Computed values

Formula	Space group	Case	observed	Functional	Calculated energy gap [eV]
rhombohedral Ga$_{4}$Al$_{2}$PSb$_{5}$	R3	-4.5% biaxial strain parallel to (10-10)	-	GGA-PBEsol	0.0
orthorhombic C$_{2}$N$_{2}$S	Pbca	+2% biaxial strain parallel to (100)	-	GW (G0W0 from PBE)	6.9
L12 PtCu$_{3}$	-	ε_[110] = +3%, uniaxial	unstrained PtCu3 (ordered L1_2, Pm-3m): band gap 0 eV (metallic, no gap)	LDA (VWN)	0.0
orthorhombic Cd$_{3}$STe$_{2}$	Imm2	-3% (001) biaxial strain, out-of-plane dimension fixed	-	DD-RSH-CAM	1.6
trigonal Mg$_{2}$SiS$_{4}$	P-3m1	-	-	r2SCAN meta-GGA	2.8
monoclinic Cl	C2/m	-	-	QSGW	5.9
cubic Sn$_{3}$Ga	Pm-3m	keeping the Cu$_{3}$Ga lattice	-	HSE06 hybrid DFT	0.0
titanite-type CaGe$_{2}$O$_{5}$	C2/c	-	-	HSE06 hybrid DFT	4.6
tetragonal TiNb$_{2}$Sn	P4$_{2}$/mmc	-	-	HSE06 hybrid DFT	0.0
monoclinic K$_{6}$Fe$_{2}$O$_{5}$	Cm	ε_[001] = +1.6%, uniaxial	-	r2SCAN meta-GGA	2.0
Sc3Co2Ag3	P-62m	-	-	optB86b-vdW	0.0
orthorhombic C$_{2}$H$_{6}$Cl$_{5}$TaTe	Cmc2$_{1}$	-	-	DFT-LDA	1.7